At the r²SCAN molecular dynamics level, one impact of a neutral 25 eV Ar atom on initially clean buckled-dimer Si(100)-p(2×2) with 8.5 F atoms added per nm² (θ = 0°, impact point 0.1 Å from the uppermost Si atom, impact parameter 0.78 Å to an F at +1.4 Å and 0.10 Å to an Si at 0 Å relative to the top, T_s = 0 K) (remark: not checked against measurements; one trajectory, not a mean) shows a number of the slab's bonds left broken (between the atoms that remain, after relaxing) of 2 and a number of new bonds in the slab (between the atoms that remain, after relaxing) of 2.
At the PBEsol molecular dynamics level, one impact of a neutral 25 eV Ar atom on clean Cu(100) surface (impacting along the normal, in-plane distances 0.95 Å and 1.75 Å from two uppermost Cu atoms, at 0 K) (remark: not checked against measurements; one trajectory, not a mean) shows a number of the slab's bonds left broken of 0.00.
According to r²SCAN molecular dynamics, one impact of a neutral 5 eV F atom on freestanding 1L h-BN (incident along the normal, aimed at a point 0.1 Å from the highest B atom, on a line that passes 0.10 Å from B at the top and 1.38 Å from N at the top, slab at 0 K) (remark: not checked against measurements; an atom too slow to escape was removed all the same; one trajectory, not a mean) has a number of the slab's bonds left broken of 0.00.
According to r²SCAN molecular dynamics, one impact of a neutral 50 eV Ar atom on bare α-quartz SiO2(0001) with surface bonds closed into ≡Si–O–Si≡ bridges (incident along the normal, aimed at a point 0.1 Å from the highest Si atom, on a line that passes 1.57 Å from O at the top and 1.51 Å from O 0.1 Å below the top, slab at 0 K) (remark: not checked against measurements; one trajectory, not a mean) has a number of the slab's bonds left broken (between the atoms that remain, after relaxing) of 1 and a number of new bonds in the slab (between the atoms that remain, after relaxing) of 2.